the BaSrSi4 (001) surface (Pnma) was studied in r²SCAN+rVV10, where its ionization energy equals 3.41 eV.
Within r2SCAN, the Tl2Zn3Mo6O16 (0001) surface (R-3m) is found to have an ionization energy of 4.83 eV.
the Ac3AlO6 (112) surface (P21/c) was studied in r2SCAN, where its ionization energy equals 4.80 eV.
Within r2SCAN, the (21-1) surface of Y7ScO12 (C2/c) is found to have an ionization energy of 5.73 eV.
the Li2LaOs2O7 (100) surface (Cmc21) was studied in r2SCAN, where its ionization energy equals 3.91 eV.
the LiBiO2(OH)2 (100) surface (C2/c) was studied in r²SCAN+D4, where its ionization energy equals 6.67 eV.
the I-copper tungsten selenide (001) surface was studied in r²SCAN+rVV10, where its ionization energy equals 5.43 eV.
the Na4Cu6Mg2As4SeS12 (100) surface (I-42m) was studied in r2SCAN, where its ionization energy equals 4.14 eV.
the YInTiO5 (210) surface (Pnma) was studied in r2SCAN, where its ionization energy equals 6.85 eV.
Within r²SCAN+rVV10, the KThPa2O3N3 (001) surface (C2/m) is found to have an ionization energy of 1.08 eV.
Within r2SCAN, the (100) surface of Zr2VCo2IrGeBi2 (Imm2) (no spin) is found to have an ionization energy of 4.07 eV.
The (010) surface of Ca2TeSe (Pmmn) was studied in r²SCAN+rVV10, where its ionization energy equals 4.69 eV.
the KSc3O5 (100) surface (C2/m) was studied in r²SCAN+rVV10, where its ionization energy equals 5.14 eV.
the CaNi(CO3)2 (10-14) surface (R-3) was studied in r²SCAN+U+rVV10, where its ionization energy equals 6.29 eV.
The (100) surface of WTeSe (Pnnm) was studied in r²SCAN+rVV10, where its ionization energy equals 4.97 eV.
the YAcSe3 (130) surface (Cmcm) was studied in r²SCAN+rVV10, where its ionization energy equals 4.62 eV.
Within r2SCAN, the BaCd2BeO4 (102) surface (I-42m) is found to have an ionization energy of 4.62 eV.
Within r2SCAN, the (100) surface of LiInO2 (I41/amd) is found to have an ionization energy of 5.62 eV.
Within r2SCAN, the silicon(IV) sulfide (110) surface (Pn-3m) is found to have an ionization energy of 6.56 eV.
Within r²SCAN+rVV10, the (010) surface of LiPaO3 (Cmcm) is found to have an ionization energy of 4.98 eV.
Within r²SCAN+D4, the (001) surface of zavaritskite (bismuthyl fluoride) is found to have an ionization energy of 6.96 eV.
the Ca2SnTe3 (01-14) surface (P-3m1) was studied in r²SCAN+rVV10, where its ionization energy equals 4.23 eV.
Within r²SCAN+D4, the (112) surface of Bi2O2Te (I4/mmm) is found to have an ionization energy of 4.71 eV.
Within r2SCAN, the disilver chromate (001) surface (Fddd) (no spin) is found to have an ionization energy of 6.07 eV.